Simulation summary

compound	space group	method	remark	result	measured
Y2Bi4Se9	C2/m	r2SCAN+rVV10	-	formation energy per atom -1.00 eV per atom	-
C1 N2 Zn1	I-42d	hybrid DFT (HSE06)	-	computed minimum direct band gap 5.34 eV	-
ordered K0.5Na0.5AlH4	R-3	DFT (r2SCAN)	-	formation energy per atom -0.22 eV per atom	-
Ca1 I2	P-3m1	DFT (PBE)	-	mass per unit volume 3.47 g/cm3; energy relative to competing phases -974 meV/atom; E_coh per atom 3.16 eV per atom	density 3.96 g/cm³ (288 to 298 K), cohesive energy 224.7 kcal/mol
B2 Mn1 W2	P4/mbm	DFT (PBE)	-	largest atom-resolved magnetic moment 1.87 Bohr magnetons; magnetisation μ0M 0.00 T; Fermi-level spin polarization magnitude 0.0 %; magnetic energy difference ΔE = E_other − EFM (lowest-energy other order) -32 meV per magnetic atom	-
Cr3 Si1 Ti2	P6_3/mmc	DFT (r2SCAN)	-	magnetization M 0.00 μB per atom	-
Bi3 Te10 Tl5 Tm2	C2/m	hybrid DFT (HSE06)	4f levels left out	computed minimum direct band gap 1.40 eV	-
B6 K1	Pm-3m	DFT (r2SCAN)	-	formation energy per atom -0.08 eV per atom	-